At the GGA-PBEsol level, ScTaC₂ (space group R3̄m) shows an electronic density of states near the Fermi level (within about 0.2 eV) of 0.147 states/eV per atom.

At the r²SCAN level, the (101̄0) face of ZrN (zirconium(III) nitride) (space group P6₃/mmc) (5.5 Å slab) shows an electronic density of states near the Fermi level (within about 0.2 eV) of 0.231 states/eV per atom.

At the WC level, a (100)-oriented film of NiCu (~8 Å slab cut parallel to {111} of the cubic parent structure, with Ag occupying the outermost Cu sites) (remark: doubtful) shows an electronic density of states near the Fermi level (within about 0.2 eV) of 1.100 states/eV per atom and a max. atomic spin moment ms of 0.369 μB.

According to GGA-PBE, the (110) surface of TiTaNbC3 (space group I4mm) (8.8 Å film) has an electronic density of states near the Fermi level (within about 0.2 eV) of 0.247 states/eV per atom.

At the GGA-PBE level, Nb3Mo4 (space group C2/m) shows an electronic density of states near the Fermi level (within about 0.2 eV) of 0.548 states/eV per atom.

At the r²SCAN level, a (101)-oriented B11 TiCu surface (16.6 Å slab) shows an electronic density of states near the Fermi level (within about 0.2 eV) of 0.713 states/eV per atom.

According to r²SCAN, a (001)-oriented MnP-type nickel monosilicide surface (space group Pnma) (11.0 Å slab) has an electronic density of states near the Fermi level (within about 0.2 eV) of 0.358 states/eV per atom.

At the LDA level, a (112̄0)-oriented InAlAsSb surface (space group R3m) (5.9 Å slab) shows an electronic density of states near the Fermi level (within about 0.2 eV) of 0.382 states/eV per atom.